The (11-20) face of PdS (P63/mmc) (7.2 Å film) was studied in PET-OMAD-S (machine-learned potential), where its surface energy equals 0.59 J/m².

Within DFT-HSE06, the (1 0 0) face of WPtCu (P4/nmm) (5.5 Å film) is found to have a density of states within about 0.2 eV of the Fermi level of 0.416 states/eV per atom.